Calculations on the Tm_Li defect in ordered LiTa0.5Nb0.5O3 (#146) (Wyck. 3a, frac. coords. 0 0 0) with HSE (remark: further charges may be stable) yield an emission width at 300 K (hole capture at charge +1) of 0.71 eV. With r2SCAN with HSE06 band edges, we obtain for the N_O defect in LiO2Sc (#141) an emission width at 300 K (electron capture at charge 0) of 0.75 eV.